Q: What does PBEsol+D3(BJ) give for a Ba2CdZnO2S2(11-20) slab (P3m1, no. 156) (film thickness 10.2 Å)?
A: The electron affinity χ is 1.74 eV.

Q: What does PBEsol give for the (001) surface of BaCrO4 (Cmcm) (11.9 Å film)?
A: The electron affinity χ is 4.46 eV.

Q: What does vdW-DF3-opt2 give for a Zn4SSe2Te(11-20) slab (R3m, no. 160) (film thickness 6.0 Å)?
A: The electron affinity χ is 4.03 eV.

Q: What does r2SCAN+D3(BJ) give for a Li4BaBi2(11-20) slab (R-3m, no. 166) (film thickness 12.1 Å)?
A: The electron affinity χ is 2.86 eV.

Q: What does r2SCAN+rVV10 give for the (001) surface of Ra2ZrO4 (I4/mmm) (13.8 Å film)?
A: The electron affinity χ is 0.67 eV.

Q: What does HSE03 give for a Ca2MgO3(100) slab (Immm, no. 71) (film thickness 9.7 Å)?
A: The electron affinity χ is 1.46 eV.

Task: estimate the HISS+SOC result for a K2HOBr(100) slab (P21/m, no. 11) (film thickness 12.6 Å).
Answer: electron affinity χ 0.73 eV

Q: What does PBEsol give for Hf substituting for Zr in a sheet of ZrTiS4 (1 in 6)?
A: The electron affinity χ is 5.71 eV.